Calculated properties

compound; symmetry; case; method; volume per atom [Å³/atom]
AgCu2In; F-43m, #216; at 6 GPa; DFT-r2SCAN; 15
WGeSi; I4mm, #107; -3% biaxial strain in the (001) plane; PET-MAD-S 1.6 (machine-learned potential); 14